We ran PBE0-D3(BJ)//ωB97X-D3(BJ) on gaseous NFBr (name: bromofluoronitrogen) (remark: not checked against measurements) and found that its vertical ionization energy is 10.75 eV, its AIE is 10.48 eV, its electron affinity at the fixed neutral geometry is 1.16 eV, its AEA (anion consists of loosely bound fragments) is 1.87 eV and its VDE (fragmented anion, loosely held together) is 3.30 eV.
When platinum at the [1-10] tilt Σ3 (112) symmetric coincidence-site-lattice grain boundary in BCC Mo (one solute per 0.73 nm² of boundary area) is calculated with r²SCAN (remark: only its sign was checked against measurements), the change in ideal work of separation per segregant atom, Rice-Wang thermodynamic model, segregant at its most favourable site on either fracture surface (negative if embrittling) is -0.71 eV and the change in ideal work of separation per area, solute in its most stable free-surface site on either side is -0.16 J m⁻².
We ran r2SCAN+rVV10 on the reaction Al-O + H2O → Al-OH + H-O of one molecule with one Al-O bond in non-crystalline Al₂SiO₅ (for one representative 1.8 Å Al–O bond, attacked Al coordinated by 4 O, leaving O by 3 Al, at 123° and 127° to the breaking bond) (remark: not checked against measurements; a learned potential made the glass; other bonds change too; the search is unsure in glasses with a metal) and found that its pre-reactive complex energy relative to the separated reactants (free molecule and empty glass) is 0.67 eV.
We ran ωB97M-V on the gas-phase reaction Y(OMe)3 + NH3 → Y(NH2)(OMe)2 + MeOH (remark: not checked against measurements; the saddle lies below the separated products; the reactants first form a complex; the barrier from the reactants' complex may be much higher) and found that its Δ‡H (one step, 298 K, from separated reactants) is -26.3 kJ/mol, its ΔG^‡ at 298 K, 1 bar for one step, referenced to isolated reactants is 24 kJ/mol, its ΔG^‡ at 500 K, 1 bar for one step, referenced to isolated reactants is 59 kJ/mol, its ΔG^‡ at 700 K, 1 bar for one step, referenced to isolated reactants is 94 kJ/mol and its entropy of the transition state relative to the separated reactants at 298 K and 1 bar, single step is -169 J/(mol K).
When Al(C₂H₅)₃F(a) → Al(C₂H₅)₃(a) + F(a) on the Al-terminated (110) face of Al₃Ti is calculated with harmonic transition-state theory on optB88-vdW//rev-vdW-DF2 (remark: the same calculation in rev-vdW-DF2 missed its lab check on barriers; only an estimate, as no saddle converged; a reactant or product has no intact minimum), the log10(kf/s⁻¹) at 200 °C is 4.9, the log10(kf/s⁻¹) at 300 °C is 6.5 and the log10(kf/s⁻¹) at 400 °C is 7.5.
When a Ga atom (neighbours O at 1.77, 1.84 and 1.93 Å; nearest metal Ga at 2.82 Å; 1.97 Å from the defect) with the most spin in its sphere at an O vacancy (charge +1; the missing O was bonded to 1 In and 2 Ga; nearest metals Ga at 1.5 Å, Ga at 2.0 Å, In at 2.5 Å, Ga at 3.3 Å and Ga at 3.6 Å) in amorphous ternary oxide containing indium and gallium in a mole ratio of 1 to 5 is calculated with r²SCAN (remark: a learned potential made the glass; this form is never the stable one in HSE06), the s-like net spin within the atom's PAW radius is 0.066 electrons, the l = 1 projected spin population in the atom's PAW augmentation sphere is 0.093 electrons and the d component of the site-projected spin magnetisation (PAW sphere) is 0.011 electrons.
When the aqueous conversion of [TiF2(OH)2(H2O)2] (distorted octahedral, singlet) to [TiOF2(H2O)2] (square pyramidal, singlet) (H₂O(l) used to balance the equation) is calculated with PBE0-D3(BJ)/SMD//B3LYP-D4 with no outer waters (remark: not checked against measurements), the standard Gibbs energy change (ΔG°, 25 °C) is 14.9 kJ/mol.
When the reaction Si-H* + SiMe3(NMe2) → Si-NMe2* + SiHMe3 (SiMe3(NMe2) = (dimethylamino)trimethylsilane) on H-capped silicon (100)-(2×1) surface, one H on each atom of the dimers (1.18 nm² surface unit cell) is calculated with optB88-vdW//r2SCAN+rVV10 (remark: r2SCAN+rVV10 missed its lab check on barriers), the activation barrier from the adsorbed state is 1.42 eV and the transition-state energy relative to the separated reactants is 0.81 eV.